Crystal; Case; Theory; Remark; Result
dissociative (e,2e) reaction of gas-phase VCl3I leading to neutral VCl3 and the I⁺ ion; -; CCSD(T)//ωB97X-D3(BJ); "not checked against measurements; some of this molecule's thresholds have a large triples correction; includes a large, rough spin-orbit shift"; thermochemical threshold at 0 K 12.11 eV
Si-H bond cleavage in Si(GeH3)(SiH3)2-H (SiGe cluster model) by aqueous HF; associative pathway, 3 additional explicit waters, etchant concentration 1 mol/L; ωB97M-V/C-PCM//B3LYP-D4; "this method missed its lab check; the change with temperature is unreliable"; common logarithm of the transition-state theory (TST) rate per bond per second in 1 molar etchant at 80 °C -3.7
α-cristobalite SiO2(101) surface with 4.9 single silanol groups per nm²; "band of the C-C stretch of CH bonded to two C (mixed with the bend of CH bonded to two C; the highest in wavenumber of 4 such; 2 modes per cell) at the reacting site after the step O-H* + SiPh(OMe)3 → O-SiPh(OMe)2* + MeOH, 1.6 nm² surface cell"; rev-vdW-DF2; the product may have lower forms; mean length of the bonds involved in the stretch 1.399 Å
an adatom of Cl on free-standing monolayer PdSe2 (pentagonal); -; DFT-HSE06; such sites, shapes and spins missed their lab check; "Cl height above the top atomic layer in charge state 0 1.76 Å; net atomic charge of Cl from Bader analysis, charge state 0 -0.48 e; total spin moment, charge state -1 0.0 μ_B; separation between the Cl atom and its closest neighbour, Se, for q = -1 2.52 Å; Cl height above the top atomic layer in charge state -1 2.33 Å; net atomic charge of Cl from Bader analysis, charge state -1 -0.61 e"